r²SCAN gives tetragonal FePd (P4/mmm) a K0 of 173 GPa.
r²SCAN gives monoclinic HfTi2TaN4 (C2/m) a K0 of 301 GPa.
r²SCAN gives tetragonal BaSrHgGe (P4/nmm) a K0 of 35 GPa.
r²SCAN predicts that cubic Pd3CuIn4 (Im-3m) has a K0 of 125 GPa.
r²SCAN predicts that orthorhombic Cr2Al4SiB2 (Cmmm) has a K0 of 127 GPa.
r2SCAN+D4 gives orthorhombic SiTe (Cmc21) a K0 of 26 GPa.
r²SCAN gives rock-salt GeS a K0 of 68 GPa. Experimentally, GeS (alpha-SnS type, Pnma) has a bulk modulus of 40.7 GPa.
r2SCAN+U gives cubic MgNiO2 (Fd-3m) a K0 of 189 GPa.
r²SCAN gives monoclinic ZnAs2 a K0 of 60 GPa. In the lab, ZnAs2 (P21/c) shows a bulk modulus of 56 GPa.
GGA-PBEsol predicts that tetragonal CaZr2MoIn2 (P4/mmm) has a K0 of 82 GPa.
r2SCAN+rVV10 predicts that triclinic Li3ScTi4Co2Ni3Ge5 (P1) has a K0 of 145 GPa.
r²SCAN gives orthorhombic ThRu2B2 (Fddd) a K0 of 203 GPa.